Computed values

Sc<sub>3</sub>RuAl<sub>3</sub>Sn<sub>2</sub> (P-62m), (10-10) slab, 6.0 Å slab by r2SCAN meta-GGA → WF 3.97 eV
RhPt<sub>2</sub> (I4<sub>1</sub>/amd), (0 0 1) slab, 11.6 Å slab by DFT (PBEsol) → WF 5.54 eV
Fe<sub>2</sub>Hf<sub>3</sub>Si<sub>4</sub> (C2/m), (0 1 0) slab, 5.8 Å slab by HSE06 hybrid DFT → WF 4.36 eV
CaNbRh<sub>2</sub>, (110)-oriented slab, ~9 Å thick, indexed on the ordered crystal's axes, outermost Ca replaced by Sr by HSE06 hybrid DFT → WF 3.19 eV
PuOsB4 (Cmmm), (010) surface, 9.4 Å film by HSE06 hybrid DFT (remark: not the ground state) → WF 3.15 eV
BaNi2Si (Pmmn), (100) surface, 8.0 Å film by DFT (PBEsol) → WF 2.96 eV
Hf<sub>5</sub>AlPb<sub>2</sub>, (101)-oriented slab, thickness of about 7 Å, with substitution of the outermost Pb by Sn by DFT (PBEsol) → WF 3.76 eV
USbS (P4/nmm), (1 0 0) slab, 10.0 Å slab by DFT (PBEsol) → WF 3.95 eV
La<sub>2</sub>PdGa<sub>10</sub> (I4/mmm), (1 0 1) slab, 8.6 Å slab by r2SCAN meta-GGA → WF 4.16 eV
Fe<sub>5</sub>Si (P-3m1), (10-10) slab, 6.8 Å slab by r2SCAN+SOC → WF 4.25 eV
Ag<sub>7</sub>Cu<sub>2</sub> (C2/m), (1 0 0) slab, 17.3 Å slab by HSE06 hybrid DFT → WF 4.06 eV
FeCo<sub>3</sub>Ni<sub>2</sub> (P3m1), (11-20) slab, 7.4 Å slab by DFT (PBEsol) → WF 4.42 eV
AgCuGa4 (P4/mmm), (101) surface, 3.4 Å film by r2SCAN+rVV10 → WF 4.42 eV
RhPd4Ni4 (I4/mmm), (100) surface, 7.9 Å film by DFT (PBEsol) → WF 4.76 eV
Ce<sub>2</sub>O<sub>2</sub>S (P-3m1), (10-11) slab, 12.1 Å slab by DFT (PBEsol) → WF 2.35 eV
RuGeSi (P4/nmm), (0 0 1) slab, 21.5 Å slab by vdW-DF2 → WF 4.70 eV